Calculated properties

DFT-LDA run on Zr4C2TeSe(11-20) surface (P-6m2), 5.2 Å film finished: density of states N(E) averaged over approximately E_F ± 0.2 eV = 0.544 states/eV per atom
r2SCAN meta-GGA run on Cd3ZnSe3Te (R3m) finished: calculated largest spacing between adjacent energy levels near the Fermi level = 1.038 eV, calculated E_LUMO − E_HOMO = 1.038 eV
DFT (PBEsol) run on KMnVF6 (P312) finished: formation enthalpy = -2.7 eV/atom
SCAN+rVV10 run on cubic strontium titanium oxide, neutral Ti-on-Sr antisite defect, 40-atom cell (remark: doubtful: the cell's symmetry or starting geometry may have kept it from a lower structure) finished: net spin magnetization integrated over the cell = 2 Bohr magnetons, largest local magnetic moment (spin contribution) = 1.694 Bohr magnetons
r2SCAN meta-GGA run on Zr7CN6 (C2/m) finished: a = 5.645 Å, b lattice parameter = 3.259 Å, lattice constant c = 18.67 Å
HSE06 hybrid DFT run on ZrTi5C6(010) surface (C2/m), 13.9 Å film finished: calculated band gap = 0.0 eV
r²SCAN+SOC run on SrIrGe3 (I4mm), (100) surface, 8.9 Å film finished: electron work function = 4.0 eV
r²SCAN+rVV10 run on W3MoSe4Te4 (P-6m2), Nb replacing Mo, 1 in 4 finished: substitutional energy = -1.0 eV